DFT results

compound  space group  case  functional  remark  result
orthorhombic LaAg2  Imma  -  r²SCAN  -  root-mean-square displacement of lanthanum atoms along a at 298 K 0.125 Å; r.m.s. amplitude of vibration of lanthanum parallel to the b axis at 298 K 0.112 Å; u_rms,∥c(La, 298 K) 0.121 Å; root-mean-square displacement of silver atoms along a at 298 K 0.111 Å; r.m.s. amplitude of vibration of silver parallel to the b axis at 298 K 0.144 Å; u_rms,∥c(Ag, 298 K) 0.114 Å
orthorhombic C8H5KO4  Pca21  -  r²SCAN+rVV10  -  maximum phonon frequency 3198 1/cm; mean phonon frequency 969 1/cm; first-moment Debye temperature 1859 K; width of the largest phonon bandgap 753 1/cm; phonon zero-point energy EZP 180.2 meV/atom; constant-volume specific heat capacity at 298 K 0.938 kJ/(kg K)
monoclinic Sc6S5  C2/m  -  r²SCAN  -  rms Fermi velocity 0.30 ×10⁶ m/s; ω_log 22 meV; coupling-weighted RMS phonon energy 26 meV; electron-phonon coupling constant λ times mean square phonon energy 230 meV²; energy below which phonons contribute 50% of the EPC constant λ 21 meV; high-energy cut-off of the phonon spectrum 45 meV
alpha-samarium metaborate  -  -  r²SCAN  -  root-mean-square displacement of samarium atoms along a at 298 K 0.068 Å; r.m.s. amplitude of vibration of samarium parallel to the b axis at 298 K 0.066 Å; u_rms,∥c(Sm, 298 K) 0.070 Å; root-mean-square displacement of boron atoms along a at 298 K 0.072 Å; r.m.s. amplitude of vibration of boron parallel to the b axis at 298 K 0.068 Å; u_rms,∥c(B, 298 K) 0.079 Å
monoclinic potassium tetrabromozincate  P21  -  r²SCAN and r²SCAN+rVV10  -  ε∞ 2.80; ionic dielectric constant 3.38; refractive index n 1.67; linear birefringence 0.008; normal-incidence reflectance below the band gap 0.064; αe 20.1 Å³ per formula unit
monoclinic Cu2AlSe2S  Cc  -  r²SCAN  -  lattice vibrational free energy at 50 K 35 meV/atom; lattice vibrational free energy at 100 K 32 meV/atom; lattice vibrational free energy at 200 K 13 meV/atom; lattice vibrational free energy at 298 K -15 meV/atom; lattice vibrational free energy at 600 K -144 meV/atom; lattice vibrational free energy at 1000 K -374 meV/atom
Ca3MoO6  P21/c  -  r²SCAN  -  conduction-band Fröhlich electron–phonon coupling constant 3.25; e⁻ polaron binding energy 234 meV; electron polaron effective mass 2.7 m_e; hole–LO-phonon Fröhlich coupling αh 6.62; effective longitudinal optical phonon frequency 69 meV
IrAl3  P63/mmc  holes  r²SCAN + spin-orbit coupling  The undoped crystal's own electrons and holes change the coefficient by 10 μV/K or more up to 10²¹ per cm³ at 300 K, up to 10²¹ at 600 K and up to 10²¹ at 900 K, and the second set's often at heavier doping and lower temperature too. Those values, of which some even have their sign reversed, hang on the overlap, and on giving electrons and holes the same relaxation time. HSE06 gives these bands no gap  thermopower S with 1e+18 carriers/cm³ at 600 K -7 μV K⁻¹; thermopower S with 1e+19 carriers/cm³ at 600 K -7 μV K⁻¹; thermopower S with 1e+20 carriers/cm³ at 600 K -7 μV K⁻¹; thermopower S with 1e+21 carriers/cm³ at 600 K -6 μV K⁻¹
tetragonal BaLaCuO4  I4mm  -  r²SCAN and HSE06  -  strongest infrared line wavenumber 234 1/cm; IR intensity of the most intense mode 1757 km/mol; infrared intensity sum 6111 km/mol; highest polar longitudinal optical phonon frequency 618 1/cm
monoclinic KCrSnS4  Pm  at 600 K  r²SCAN  -  cubic anharmonicity of the forces at classical thermal amplitudes as a percentage of the harmonic term 24; percentage contribution of four-phonon processes to the scattering of heat-carrying phonons 18; percentage of κ_lat carried by phonon coherences 12
monoclinic NH4NaPO3F·H2O  Pc  -  r²SCAN+rVV10 and r²SCAN  -  single-crystal elastic constant C46 0.7 GPa
triclinic magnesium pyrovanadate  -  -  HSE  -  ε∞ 3.55; refractive index n 1.89; linear birefringence 0.128; normal-incidence reflectance below the band gap 0.094; αe 14.6 Å³ per formula unit
triclinic tin(IV) pyrophosphate  P-1  -  r²SCAN  -  ε∞ 2.59; ionic dielectric constant 3.15; refractive index n 1.61; linear birefringence 0.018; normal-incidence reflectance below the band gap 0.054; αe 11.2 Å³ per formula unit
orthorhombic TlAgSe  Pnma  -  HSE06 + spin-orbit coupling  -  intrinsic conductivity normalised by the relaxation time τ at 600 K 0.00060 ×10¹⁸ per Ω m s; intrinsic conductivity normalised by the relaxation time τ at 900 K 0.029 ×10¹⁸ per Ω m s
orthorhombic Ca2BiVO6  Cmc21  -  r²SCAN  -  Kurtz–Perry effective second-harmonic generation coefficient dKP 1.88 pm/V; maximum SHG coefficient d for parallel pump and harmonic polarizations 3.98 pm/V; Miller's rule coefficient Δ 0.081 pm/V
TiSn9O20  C2/m  electrons  r²SCAN + spin-orbit coupling  -  thermopower S with 1e+18 carriers/cm³ at 300 K -324 μV K⁻¹; thermopower S with 1e+19 carriers/cm³ at 300 K -144 μV K⁻¹; thermopower S with 1e+20 carriers/cm³ at 300 K -39 μV K⁻¹
bromapatite (Ca5(PO4)3Br)  -  -  r²SCAN  -  average second-order on-site IFC of Ca atoms 118 N/m; average second-order on-site IFC of P atoms 1015 N/m; average second-order on-site IFC of O atoms 324 N/m; average second-order on-site IFC of Br atoms 75 N/m
hexagonal CaZnSn  P63mc  conduction electrons  r²SCAN + spin-orbit coupling  The undoped crystal's own electrons and holes change the coefficient by 10 μV/K or more up to 10²⁰ per cm³ at 300 K, up to 10²¹ at 600 K and up to 10²¹ at 900 K, and the second set's often at heavier doping and lower temperature too. Those values hang on the overlap, and on giving electrons and holes the same relaxation time. r2SCAN can close a real gap  (PF/τ)_max (300 K) 6.3 ×10¹⁰ W/(m K² s); (PF/τ)_max (600 K) 21 ×10¹⁰ W/(m K² s); (PF/τ)_max (900 K) 39 ×10¹⁰ W/(m K² s)
V2O5  C2/m  electrons  HSE06 + spin-orbit coupling  -  thermopower S with 1e+18 carriers/cm³ at 600 K -731 μV K⁻¹; thermopower S with 1e+19 carriers/cm³ at 600 K -533 μV K⁻¹; thermopower S with 1e+20 carriers/cm³ at 600 K -336 μV K⁻¹; thermopower S with 1e+21 carriers/cm³ at 600 K -151 μV K⁻¹
monoclinic BiInO4  P2/c  at 600 K  r²SCAN  -  cutoff frequency for 50% of the phonon heat transport in 100 nm grains 75 1/cm; cutoff frequency for 90% of the phonon heat transport in 100 nm grains 242 1/cm
hexagonal YAuGe  P63mc  -  r²SCAN + spin-orbit coupling  The undoped crystal's own electrons and holes change the coefficient by 10 μV/K or more up to 10²⁰ per cm³ at 300 K, up to 10²⁰ at 600 K and up to 10²⁰ at 900 K, and the second set's often at heavier doping and lower temperature too. Those values, of which some even have their sign reversed, hang on the overlap, and on giving electrons and holes the same relaxation time. r2SCAN can close a real gap. HSE06 gives these bands no gap  intrinsic conductivity normalised by the relaxation time τ at 300 K 25 ×10¹⁸ per Ω m s; intrinsic conductivity normalised by the relaxation time τ at 600 K 31 ×10¹⁸ per Ω m s; intrinsic conductivity normalised by the relaxation time τ at 900 K 38 ×10¹⁸ per Ω m s
orthorhombic GaCrSe3  Cmc21  at 300 K  r²SCAN+rVV10  -  lattice heat conductivity 11 W/(m K); isotope-pure lattice thermal conductivity (LTC) 11 W/(m K); lattice thermal conductivity at a grain size of 100 nm 5.6 W/(m K); lattice component of thermal diffusivity 6.2 mm²/s; isochoric heat capacity Cv 1.73 MJ/(m³ K); Cv-weighted anharmonic phonon linewidth as % of frequency 0.64
cubic Cu3CdTi4O12  Im-3  -  r²SCAN  -  Cu RMS displacement per axis at 0 K 0.039 Å; Cd RMS displacement per axis at 0 K 0.045 Å; Ti RMS displacement per axis at 0 K 0.042 Å; O RMS displacement per axis at 0 K 0.055 Å
Pb2VO2F5  P-1  electrons  HSE06 + spin-orbit coupling  -  thermopower S with 1e+18 carriers/cm³ at 900 K -780 μV K⁻¹; thermopower S with 1e+19 carriers/cm³ at 900 K -582 μV K⁻¹; thermopower S with 1e+20 carriers/cm³ at 900 K -383 μV K⁻¹; thermopower S with 1e+21 carriers/cm³ at 900 K -185 μV K⁻¹
Cr5B3  I4/mcm  at 600 K  r²SCAN  -  cutoff frequency for 50% of the phonon heat transport 153 1/cm; cutoff frequency for 90% of the phonon heat transport 217 1/cm
tetragonal spinel zinc germanate  -  at 300 K  r²SCAN  -  median MFP of heat-carrying phonons 150 nm; v_median of heat-carrying phonons 3.7 km s⁻¹; median lifetime of heat-carrying phonons 32 ps
CdPt3O6  Cmmm  -  r²SCAN  -  lattice vibrational free energy at 50 K 71 meV/atom; lattice vibrational free energy at 100 K 69 meV/atom; lattice vibrational free energy at 200 K 61 meV/atom; lattice vibrational free energy at 298 K 45 meV/atom; lattice vibrational free energy at 600 K -39 meV/atom; lattice vibrational free energy at 1000 K -204 meV/atom
double perovskite Ba2HoRuO6  -  at 600 K  r²SCAN  -  lattice heat conductivity 3.2 W/(m K); isotope-pure lattice thermal conductivity (LTC) 3.2 W/(m K); lattice thermal conductivity at a grain size of 100 nm 2.7 W/(m K); lattice component of thermal diffusivity 1.2 mm²/s; isochoric heat capacity Cv 2.71 MJ/(m³ K); Cv-weighted anharmonic phonon linewidth as % of frequency 4.2
monoclinic Na3Sr2TaO6  C2/m  -  r²SCAN  -  average second-order on-site IFC of Na atoms 56 N/m; average second-order on-site IFC of Sr atoms 156 N/m; average second-order on-site IFC of Ta atoms 460 N/m; average second-order on-site IFC of O atoms 162 N/m
tetragonal NbV3O10  P-4m2  -  r²SCAN + spin-orbit coupling  -  intrinsic a-axis thermopower at 900 K -394 μV K⁻¹; undoped thermopower at 900 K with ∇T along c 960 μV K⁻¹
rhombohedral InGeTe3  R-3  holes in the valence band  r²SCAN + spin-orbit coupling  The undoped crystal's own electrons and holes change the coefficient by 10 μV/K or more up to 10¹⁹ per cm³ at 900 K, and the second set's often at heavier doping and lower temperature too. Those values hang on the gap, and on giving electrons and holes the same relaxation time. r2SCAN usually makes a gap too narrow. HSE06 gives these bands a gap of 0.95 eV  (PF/τ)_max (300 K) 14 ×10¹⁰ W/(m K² s); (PF/τ)_max (600 K) 28 ×10¹⁰ W/(m K² s); (PF/τ)_max (900 K) 35 ×10¹⁰ W/(m K² s)
Ba2Ag2AsP  P-6m2  -  r²SCAN+rVV10 and r²SCAN  -  ⟨ε∞⟩ 11.57